Q: What does DFT-HSE06 give for Al on Si's site next to Zn on Si's site in diamond cubic Si (Fd-3m) (in its lowest form at each charge)?
A: The defect relaxation volume in charge state -1 at EF = E_VBM is 8.5 Å³, the relaxation volume in charge state -1 with the Fermi level at the conduction band minimum is 11.4 Å³, the strain derivative of the defect formation energy, dE_f/dε, for biaxial tension in the (001) plane, q = -1, EF at the VBM is -66 meV/%, the dE_f/dε for uniaxial stress ∥ [110] (ε > 0 in tension, q = -1, EF = E_VBM, min. over orientations) is -81 meV/% and the upper limit over orientations of the formation energy vs. tensile strain slope, uniaxial stress along [110], charge -1, Fermi energy at the valence band edge is 19 meV/%.

Task: estimate the DFT-r2SCAN result for the (Al_{Sc} + N_{O}) complex in cubic scandium oxide (most stable geometry for each charge state) (remark: not checked against measurements).
Answer: relaxation volume in charge state 0 -5.9 Å³

Q: What does DFT-HSE06 give for a Pt_{Ga} center in cubic gallium arsenide (most stable geometry for each charge state) (remark: the spin is unsure)?
A: The defect relaxation volume in charge state -1 at EF = E_VBM is -0.6 Å³, the relaxation volume in charge state -1 with the Fermi level at the conduction band minimum is -19.3 Å³, the min. slope of formation energy vs. (001) biaxial tensile strain across orientational variants of the defect, q = -1, EF = VBM is -36 meV/%, the max. slope of formation energy vs. (001) biaxial tensile strain across orientational variants of the defect, q = -1, EF = VBM is 22 meV/%, the dE_f/dε for uniaxial stress ∥ [110] (ε > 0 in tension, q = -1, EF = E_VBM, min. over orientations) is -57 meV/% and the upper limit over orientations of the formation energy vs. tensile strain slope, uniaxial stress along [110], charge -1, Fermi energy at the valence band edge is 21 meV/%.

Q: What does DFT-r2SCAN give for the (Si_{Hf} + Ta_{Hf}) complex in HZO (HfZrO4) (Pc) (ordered alloy, lowest-energy configuration for each charge state) (remark: not checked against measurements)?
A: The defect relaxation volume in charge state -1 at EF = E_VBM is 2.2 Å³, the relaxation volume in charge state -1 with the Fermi level at the conduction band minimum is 0.1 Å³, the strain derivative of the defect formation energy, dE_f/dε, for biaxial tension in the (001) plane, q = -1, EF at the VBM is -144 meV/% and the first derivative of the defect formation energy with respect to tensile strain, [100] uniaxial stress, q = -1, Fermi level pinned at the top of the valence band is -63 meV/%.

Task: estimate the DFT-r2SCAN result for Al on Si's site next to P on Si's site in 3C-SiC (F-43m) (in its lowest form at each charge) (remark: not checked against measurements).
Answer: relaxation volume in charge state 0 0.9 Å³, minimum dE_f/dε over defect orientations for biaxial tensile strain in the (001) plane, charge state 0 -26 meV/%, maximum dE_f/dε over defect orientations for biaxial tensile strain in the (001) plane, charge state 0 -14 meV/%, strain derivative of the defect formation energy for uniaxial stress along [110] (tensile strain positive), charge state 0, minimum over defect orientations -17 meV/% and dE_f/dε for uniaxial stress ∥ [110] (ε > 0 in tension, q = 0, max. over orientations) -7 meV/%

Q: What does DFT-r2SCAN give for La on Hf's site next to interstitial Li in monoclinic HfO2 (P21/c) (in its lowest form at each charge) (remark: not checked against measurements)?
A: The defect relaxation volume in charge state +2 at EF = E_VBM is 14.1 Å³ and the relaxation volume in charge state +2 with the Fermi level at the conduction band minimum is 15.9 Å³.

Q: What does DFT-HSE06 give for interstitial He in zinc-blende InP (F-43m) (in the lowest form on its migration path) (remark: a rival form or path lies close; the same calculation in r2SCAN missed its lab check)?
A: The relaxation volume in charge state 0 is 3.9 Å³.

Task: estimate the DFT-r2SCAN result for the (Ca_{Ga} + Ga_{i}) complex in β-gallium oxide (C2/m) (most stable geometry for each charge state) (remark: not checked against measurements).
Answer: defect relaxation volume in charge state +2 at EF = E_VBM 18.4 Å³, relaxation volume in charge state +2 with the Fermi level at the conduction band minimum 32.9 Å³, strain derivative of the defect formation energy, dE_f/dε, for biaxial tension in the (001) plane, q = +2, EF at the VBM -142 meV/% and first derivative of the defect formation energy with respect to tensile strain, [100] uniaxial stress, q = +2, Fermi level pinned at the top of the valence band -54 meV/%

Task: estimate the DD-r²SCAN result for Sc on Zr's site next to interstitial H in monoclinic ZrO2 (P21/c) (in its lowest form at each charge) (remark: not checked against measurements).
Answer: relaxation volume in charge state 0 -1.2 Å³, dE_f/dε for biaxial strain in the (001) plane, tension positive, q = 0 -39 meV/% and formation energy change per unit tensile strain under [100] uniaxial stress, defect charge 0 -6 meV/%

Q: What does DFT-HSE06 give for N on O's site next to N on O's site in Cu2O (Pn-3m) (in its lowest form at each charge) (remark: not checked against measurements)?
A: The defect relaxation volume in charge state -1 at EF = E_VBM is -4.2 Å³ and the relaxation volume in charge state -1 with the Fermi level at the conduction band minimum is -8.0 Å³.

Q: What does DD-r²SCAN give for the (Al_{Mg} + V_{Mg}) complex in rock salt magnesium oxide (most stable geometry for each charge state) (remark: not checked against measurements)?
A: The defect relaxation volume in charge state -1 at EF = E_VBM is -2.2 Å³, the relaxation volume in charge state -1 with the Fermi level at the conduction band minimum is -12.5 Å³, the min. slope of formation energy vs. (001) biaxial tensile strain across orientational variants of the defect, q = -1, EF = VBM is 29 meV/%, the max. slope of formation energy vs. (001) biaxial tensile strain across orientational variants of the defect, q = -1, EF = VBM is 45 meV/%, the dE_f/dε for uniaxial stress ∥ [110] (ε > 0 in tension, q = -1, EF = E_VBM, min. over orientations) is 6 meV/% and the upper limit over orientations of the formation energy vs. tensile strain slope, uniaxial stress along [110], charge -1, Fermi energy at the valence band edge is 36 meV/%.

Task: estimate the DD-r²SCAN result for the (As_{B} + As_{B}) complex in c-boron arsenide (most stable geometry for each charge state) (remark: not checked against measurements).
Answer: relaxation volume in charge state 0 33.8 Å³, minimum dE_f/dε over defect orientations for biaxial tensile strain in the (001) plane, charge state 0 -530 meV/%, maximum dE_f/dε over defect orientations for biaxial tensile strain in the (001) plane, charge state 0 -349 meV/%, strain derivative of the defect formation energy for uniaxial stress along [110] (tensile strain positive), charge state 0, minimum over defect orientations -263 meV/% and dE_f/dε for uniaxial stress ∥ [110] (ε > 0 in tension, q = 0, max. over orientations) -120 meV/%

Task: estimate the DFT-PBEsol result for a Hf_{Ta} center in rock salt tantalum carbide (Fm-3m) (remark: not checked against measurements).
Answer: relaxation volume 2.1 Å³, biaxial strain coefficient of the formation energy, (001) plane, tensile strain positive -76 meV/% and slope of defect formation energy vs. axial tensile strain, uniaxial stress in the [100] direction -33 meV/%

Task: estimate the DFT-HSE06 result for the (N_{O} + H_{i}) complex in theta-alumina (most stable geometry for each charge state) (remark: not checked against measurements).
Answer: relaxation volume in charge state 0 3.7 Å³, dE_f/dε for biaxial strain in the (001) plane, tension positive, q = 0 -79 meV/% and formation energy change per unit tensile strain under [100] uniaxial stress, defect charge 0 -38 meV/%

Task: estimate the DFT-r2SCAN result for a Pd_{i} center in anatase titanium dioxide (in the lowest-energy configuration along its migration path) (remark: not checked against measurements).
Answer: defect relaxation volume in charge state +2 at EF = E_VBM 10.0 Å³ and relaxation volume in charge state +2 with the Fermi level at the conduction band minimum 8.9 Å³

Task: estimate the DD-r²SCAN result for the (Al_{Si} + Al_{Si}) complex in β-silicon nitride (most stable geometry for each charge state) (remark: not checked against measurements).
Answer: defect relaxation volume in charge state -1 at EF = E_VBM 9.4 Å³ and relaxation volume in charge state -1 with the Fermi level at the conduction band minimum 7.2 Å³

Q: What does DFT-r2SCAN give for the (F_{O} + Ge_{Y}) complex in cubic yttrium oxide (Ia-3) (most stable geometry for each charge state) (remark: not checked against measurements)?
A: The defect relaxation volume in charge state -1 at EF = E_VBM is 7.3 Å³ and the relaxation volume in charge state -1 with the Fermi level at the conduction band minimum is 2.9 Å³.

Q: What does DFT-r2SCAN give for the (N_{O} + Si_{Al}) complex in rhombohedral perovskite lanthanum aluminate (most stable geometry for each charge state) (remark: rough, as the host's stress is far from linear; not checked against measurements)?
A: The defect relaxation volume in charge state +1 at EF = E_VBM is -2.3 Å³ and the relaxation volume in charge state +1 with the Fermi level at the conduction band minimum is -3.3 Å³.

Q: What does DFT-HSE06 give for a vacancy of Te next to a vacancy of Te in ZnTe (F-43m) (in its lowest form at each charge) (remark: not checked against measurements)?
A: The relaxation volume in charge state 0 is -21.4 Å³, the minimum dE_f/dε over defect orientations for biaxial tensile strain in the (001) plane, charge state 0 is 31 meV/%, the maximum dE_f/dε over defect orientations for biaxial tensile strain in the (001) plane, charge state 0 is 114 meV/%, the strain derivative of the defect formation energy for uniaxial stress along [110] (tensile strain positive), charge state 0, minimum over defect orientations is 3 meV/% and the dE_f/dε for uniaxial stress ∥ [110] (ε > 0 in tension, q = 0, max. over orientations) is 81 meV/%.

Task: estimate the DFT-r2SCAN result for a Sn_{Cd} center in zinc blende cadmium telluride (most stable geometry for each charge state) (remark: not checked against measurements).
Answer: defect relaxation volume in charge state +1 at EF = E_VBM 16.9 Å³, relaxation volume in charge state +1 with the Fermi level at the conduction band minimum 29.7 Å³, strain derivative of the defect formation energy, dE_f/dε, for biaxial tension in the (001) plane, q = +1, EF at the VBM -28 meV/% and first derivative of the defect formation energy with respect to tensile strain, [110] uniaxial stress, q = +1, Fermi level pinned at the top of the valence band -14 meV/%

Q: What does DFT-PBEsol give for a C_{i} center in zinc blende gallium phosphide (in the lowest-energy configuration along its migration path) (remark: not checked against measurements)?
A: The defect relaxation volume in charge state +2 at EF = E_VBM is 14.4 Å³ and the relaxation volume in charge state +2 with the Fermi level at the conduction band minimum is 7.7 Å³.

Q: What does DFT-r2SCAN give for a S_{O} center in wurtzite zinc oxide (P6_3mc) (most stable geometry for each charge state) (remark: not checked against measurements)?
A: The relaxation volume in charge state 0 is 11.8 Å³, the dE_f/dε for biaxial strain in the (001) plane, tension positive, q = 0 is -103 meV/% and the formation energy change per unit tensile strain under [100] uniaxial stress, defect charge 0 is -27 meV/%.

Q: What does DFT-r2SCAN give for an O_{i} center in zirconium diboride (ZrB2) (P6/mmm) (another low-energy configuration, O with 1 neighboring B, 1.29 Å from the closest B site of the perfect crystal) (remark: rough, from a coarse k-mesh)?
A: The relaxation volume is 11.2 Å³.

Q: What does RPBE give for Be on Ag's site in Ag (Fm-3m) (remark: the same calculation in PBEsol missed its lab check)?
A: The relaxation volume is -9.0 Å³, the biaxial strain coefficient of the formation energy, (111) plane, tensile strain positive is 48 meV/% and the slope of defect formation energy vs. axial tensile strain, uniaxial stress in the [100] direction is 7 meV/%.